DFT results

Task: estimate the DFT-r2SCAN result for a Zn atom (bonded to 3 O; to 4 O without the defect; 3.74 Å from the defect) at an O vacancy holding one H (charge +1; as H on metal; the missing O was bonded to 2 In, 1 Ga and 1 Zn; nearest metals Ga at 1.8 Å, Zn at 2.0 Å, In at 2.5 Å, In at 3.1 Å and In at 3.7 Å) in low-density a-InGaZnO₄ model with ρ = 5.24 g·cm⁻³ (remark: not checked against measurements; a learned potential made the glass; without the cell's charged background, about 0.2 eV higher per unit of positive charge; with the core hole its sign may differ).
Answer: initial-state zinc 1s core-electron binding energy minus its mean value in the film without defects 0.46 eV and initial-state chemical shift of the Zn 1s XPS binding energy from the same atom's defect-free value 0.29 eV

Task: estimate the DFT-r2SCAN result for a Zn atom (bonded to 4 O; 2.85 Å from the defect) at interstitial H (charge -1; as H on metal; nearest metals Zn at 1.6 Å, In at 2.0 Å, In at 2.4 Å, Zn at 2.8 Å and Ga at 3.7 Å) in amorphous InGaZnO_x (In/Ga/Zn molar ratio 2/1/1) (remark: not checked against measurements; a learned potential made the glass; usually not the lowest form at this charge; includes a lasting rearrangement of the glass; without the cell's charged background, about 0.2 eV higher per unit of positive charge; with the core hole its sign may differ).
Answer: initial-state zinc 1s core-electron binding energy minus its mean value in the film without defects -0.15 eV and initial-state chemical shift of the Zn 1s XPS binding energy from the same atom's defect-free value -0.32 eV

Task: estimate the DFT-r2SCAN result for a Zn atom (bonded to 4 O; 3.71 Å from the defect) at interstitial H (charge +1; as a hydroxyl; nearest metals Zn at 2.4 Å, Zn at 2.6 Å, Zn at 2.9 Å, In at 2.9 Å and In at 3.4 Å) in amorphous InGaZnO_x (In/Ga/Zn molar ratio 1/1/2) (remark: not checked against measurements; a learned potential made the glass; without the cell's charged background, about 0.2 eV higher per unit of positive charge; with the core hole its sign may differ).
Answer: initial-state zinc 1s core-electron binding energy minus its mean value in the film without defects 0.35 eV and initial-state chemical shift of the Zn 1s XPS binding energy from the same atom's defect-free value 0.01 eV

Q: What does DFT-r2SCAN give for a Zn atom (bonded to 4 O; 3.96 Å from the defect) at interstitial H (charge -1; as H on metal; nearest metals Ga at 1.5 Å, In at 2.3 Å, Zn at 2.5 Å, Zn at 2.5 Å and Zn at 3.1 Å) in amorphous InGaZnO_x (In/Ga/Zn molar ratio 1/1/4) (remark: not checked against measurements; a learned potential made the glass; usually not the lowest form at this charge; includes a lasting rearrangement of the glass; without the cell's charged background, about 0.2 eV higher per unit of positive charge; with the core hole its sign may differ)?
A: The initial-state zinc 1s core-electron binding energy minus its mean value in the film without defects is -0.08 eV and the initial-state chemical shift of the Zn 1s XPS binding energy from the same atom's defect-free value is 0.25 eV.

Q: What does DFT-r2SCAN give for a Zn atom (bonded to 5 O and 1 H; to 5 O without the defect; 1.98 Å from the defect) at interstitial H (charge -1; as H on metal; nearest metals In at 1.8 Å, Zn at 2.0 Å, In at 2.8 Å, Ga at 2.9 Å and Zn at 3.2 Å) in amorphous InGaZnO_x (In/Ga/Zn molar ratio 1/3/2) (remark: not checked against measurements; a learned potential made the glass; usually not the lowest form at this charge; without the cell's charged background, about 0.2 eV higher per unit of positive charge; with the core hole its sign may differ)?
A: The initial-state zinc 1s core-electron binding energy minus its mean value in the film without defects is -0.13 eV and the initial-state chemical shift of the Zn 1s XPS binding energy from the same atom's defect-free value is -0.07 eV.

Q: What does DFT-r2SCAN give for a Zn atom (bonded to 5 O; 3.83 Å from the defect) at an O vacancy holding two H (charge 0; as two H on metals; the missing O was bonded to 3 Ga; nearest metals Ga at 1.8 Å, Ga at 2.0 Å, Ga at 2.4 Å, Ga at 2.8 Å and Zn at 3.2 Å) in amorphous InGaZnO_x (In/Ga/Zn molar ratio 1/4/1) (remark: not checked against measurements; a learned potential made the glass; with the core hole its sign may differ)?
A: The initial-state zinc 1s core-electron binding energy minus its mean value in the film without defects is -0.36 eV and the initial-state chemical shift of the Zn 1s XPS binding energy from the same atom's defect-free value is 0.03 eV.

Q: What does DFT-r2SCAN give for a Zn atom (bonded to 4 O; 2.97 Å from the defect) at an O vacancy holding two H (charge 0; as two H on metals; the missing O was bonded to 3 In and 1 Zn; nearest metals In at 2.1 Å, Zn at 2.1 Å, In at 2.2 Å, In at 2.6 Å and Zn at 2.9 Å) in amorphous oxide of In and Zn in the atomic ratio 1:3 (remark: not checked against measurements; a learned potential made the glass; with the core hole its sign may differ)?
A: The initial-state zinc 1s core-electron binding energy minus its mean value in the film without defects is -0.01 eV and the initial-state chemical shift of the Zn 1s XPS binding energy from the same atom's defect-free value is 0.02 eV.

Task: estimate the DFT-r2SCAN result for a Zn atom (bonded to 3 O; to 4 O without the defect; 1.86 Å from the defect) at an O vacancy (charge 0; the missing O was bonded to 1 In, 1 Ga and 1 Zn; nearest metals In at 1.4 Å, Zn at 1.9 Å, Zn at 2.7 Å, Ga at 3.1 Å and In at 3.4 Å) in amorphous In-Ga-Zn oxide (In:Ga:Zn = 4:2:3) (remark: not checked against measurements; a learned potential made the glass; with the core hole its sign may differ).
Answer: initial-state zinc 1s core-electron binding energy minus its mean value in the film without defects 0.51 eV and initial-state chemical shift of the Zn 1s XPS binding energy from the same atom's defect-free value 0.15 eV